Within PBEsol, elpasolite Cs<sub>2</sub>NaBiCl<sub>6</sub> is found to have a polycrystalline shear modulus in the Voigt-Reuss-Hill approximation of 10.18 GPa, an E<sub>Hill</sub> of 26.08 GPa, an elastic stiffness c11 of 41.95 GPa, an elastic stiffness c12 of 8.82 GPa and an elastic stiffness c44 of 7.27 GPa.
SrCd in Pm-3m was studied in PBE+SOC, where its density of states N(E) averaged over approximately E<sub>F</sub> ± 0.2 eV equals 0.696 states/eV per atom and its mean Fermi velocity ⟨v<sub>F</sub>⟩ equals 5.746 10⁵ m/s.
Within PBE, antifluorite Na<sub>2</sub>O is found to have a polycrystalline shear modulus in the Voigt-Reuss-Hill approximation of 30.37 GPa, an E<sub>Hill</sub> of 74.49 GPa, an elastic stiffness c11 of 102.6 GPa, an elastic stiffness c12 of 16.78 GPa, an elastic stiffness c44 of 24.03 GPa and a frequency of the highest optical mode at Γ in the computed cell of 343.5 cm-1.
Within PBEsol, L12 MgAg<sub>3</sub> in Pm-3m is found to have a room-temperature resistivity of 3 μΩ-cm.